Computed values

monoclinic Na2Te5 (C2/m, no. 12) was studied in DFT (PBEsol), where its calculated E_gap equals 0.0 eV.

triclinic C18H4I4N4S4 (P-1, no. 2) (under an applied pressure of 2 GPa) was studied in rVV10 (remark: doubtful), where its CBM effective mass equals 0.99 mₑ.

Within HSE12, orthorhombic Pt6MnLi5 (Immm, no. 71) (remark: not the ground state) is found to have a calculated E_gap of 0.0 eV.

TaNb5P6 (Amm2) was studied in DFT (PBEsol), where its mean atomic volume equals 16 Å^3/atom.

Within r²SCAN+rVV10, trigonal MoTiW2Se8 (P3m1, no. 156) is found to have a density of 7.499 g/cm3, a ⟨dNN⟩ of 2.539 Å, a cell parameter a of 3.347 Å, a length of lattice vector c of 26.10 Å and a ⟨d⟩ from the Se site to its 3 NNs of 2.539 Å.

tetragonal In2GaFe5 (P4/mmm, no. 123) (under an applied pressure of 5 GPa) was studied in GAM, where its magnetization M equals 1.6 μ_B/atom.

rhombohedral HfGa2MgO6 (R3, no. 146) was studied in HSE06+BSE, where its optical reflectivity at a wavelength of 589 nm equals 11.77 % and its refractive index at a wavelength of 589 nm equals 2.044.

chalcostibite CuSbS2 (Pnma) (-3.6% uniaxial strain along [010], other dimensions held) was studied in hybrid DFT (HSE06), where its ⟨dNN⟩ equals 2.335 Å, its shortest bond length from Sb to its first coordination sphere equals 2.430 Å and its maximum first-shell Sb–neighbour separation r_max equals 2.542 Å.

Within HSE06+D3, TiBr2Cl (Amm2) (+1% biaxial strain in the (100) plane) is found to have a calculated E_gap of 1.7 eV.

trigonal ordered CsLaTe0.5Se1.5 (P3m1, no. 156) was studied in DFT (PBEsol), where its density equals 5.178 g/cm3, its ⟨dNN⟩ equals 3.184 Å, its cell parameter a equals 4.483 Å, its length of lattice vector c equals 16.73 Å and its ⟨d⟩ from the Te site to its 3 NNs equals 3.189 Å.

Within PBEsol+SOC, hexagonal TiHfP (P-62m, no. 189) (ε = +1% along [11-20], all other strain components zero) is found to have a DOS near EF (about ±0.2 eV) of 0.918 states/eV per atom.

monoclinic ordered OsAl1.5Ga0.5 (C2, no. 5) was studied in DFT (PBEsol), where its K0 equals 203 GPa.

Within HSE06+D3(BJ), monoclinic GeSSe (P2, no. 3) is found to have a mean atomic volume of 23 Å^3/atom.

Within PET-OMat-S (machine-learned potential), Fe7Pb (I4/mmm) is found to have an elastic stiffness constant C44 of 86.72 GPa, a Voigt-Reuss-Hill Poisson ratio ν_VRH of 0.303, a polycrystalline P-wave velocity of 4.505 km s⁻¹, a transverse sound velocity vt of the polycrystalline aggregate of 2.394 km s⁻¹ and a Debye characteristic temperature from elastic data of 338.2 K.

Within hybrid DFT (HSE06), trigonal ZrTeSe (P-3m1, no. 164) (remark: doubtful: it includes the strain energy of another functional's geometry) is found to have an E_form of -1.3 eV/atom.

Within PET-OMat-S (machine-learned potential), Sc2Co2Ge3 (Cmcm) is found to have a K0 of 120 GPa.

Within DFT (PBEsol), trigonal VNbTaN3 (P3m1, no. 156) is found to have a DOS near EF (about ±0.2 eV) of 0.128 states/eV per atom.

MgZrHg (P4/nmm) was studied in rSCAN, where its DOS near EF (about ±0.2 eV) equals 0.560 states/eV per atom.

Within DFT (PBEsol), orthorhombic ordered Cd0.25Mg0.75O (Pmm2, no. 25) is found to have a VRH shear modulus G of 37.55 GPa, a Young's modulus E in the Hill approximation of 101.7 GPa, a median of the optical transition energies of 7.592 eV, a Voigt-Reuss-Hill Poisson ratio ν_VRH of 0.354 and a polycrystalline P-wave velocity of 6.433 km s⁻¹.

Within PET-OMat-S (machine-learned potential), PtPd2Au (P4/mmm) is found to have a lowest zone-centre optic mode frequency (negative when imaginary) of 67.17 1/cm.

Within DFT (PBEsol), Sc4Te3Se (Cmmm) (+2.4% uniaxial strain along [100]) is found to have a DOS near EF (about ±0.2 eV) of 0.590 states/eV per atom, a total energy per atom referenced to zero strain of 2.285 meV per atom and a uniaxial stress σ (positive in tension) of 1.452 GPa.

orthorhombic PdTa3 (Cmmm, no. 65) (under an applied pressure of 8 GPa) was studied in DFT (PBEsol), where its DOS near EF (about ±0.2 eV) equals 0.881 states/eV per atom, its average vF equals 4.298 10⁵ m/s, its VRH shear modulus G equals 74.81 GPa, its Young's modulus E in the Hill approximation equals 203.9 GPa, its Voigt-Reuss-Hill Poisson ratio ν_VRH equals 0.363 and its polycrystalline P-wave velocity equals 4.568 km s⁻¹.

Within DFT (PBEsol), tetragonal CuSrAsF (P4/nmm, no. 129) is found to have an E_form of -1.8 eV/atom.

tetragonal AlGaFe (P4_2/mmc, no. 131) was studied in PBEsol+DMFT (remark: not the ground state), where its maximum PM-phase persistent d-shell moment equals 0.727 μ_B, its maximum short-time (τ = 0) d-shell moment equals 1.802 μ_B and its mass enhancement m*/m equals 2.098.

Within HISS, monoclinic Au5Mo (P2/m, no. 10) ((001) in-plane biaxial strain of +1.6%) is found to have a calculated E_gap of 0.0 eV.

Within DFT (PBEsol), monoclinic WZnSe4 (P2/c, no. 13) is found to have a VRH shear modulus G of 15.45 GPa, a Young's modulus E in the Hill approximation of 42.64 GPa, a Voigt-Reuss-Hill Poisson ratio ν_VRH of 0.380, a polycrystalline P-wave velocity of 3.343 km s⁻¹, a transverse sound velocity vt of the polycrystalline aggregate of 1.470 km s⁻¹ and a Debye characteristic temperature from elastic data of 176.7 K.

Within rVV10+SOC, CePtSi (I41md) (at 4.5 GPa) is found to have a mean atomic volume of 21 Å^3/atom.

monoclinic AuIrMo (P2_1/m, no. 11) (at the lattice parameters of MoIrNi) was studied in DFT (r2SCAN), where its calculated E_gap equals 0.0 eV.

tetragonal Ti2Ca2O5 (P4/mmm, no. 123) was studied in DFT-LDA, where its DOS near EF (about ±0.2 eV) equals 0.352 states/eV per atom.

Au3Cu7 (C2/m) was studied in DFT (PBEsol), where its calculated E_gap equals 0.0 eV.

Within DFT (PBEsol), D019 InTi3 (P6_3/mmc, no. 194) ((0001) in-plane biaxial strain of +0.5%) is found to have a DOS near EF (about ±0.2 eV) of 0.992 states/eV per atom, a total energy per atom referenced to zero strain of 0.107 meV per atom and a mean biaxial stress (tension positive) of 1.146 GPa.

Within DFT (r2SCAN), HfZrPtS3Se3 (Cm) (remark: doubtful) is found to have an imaginary refractive index (589 nm) of 1.281.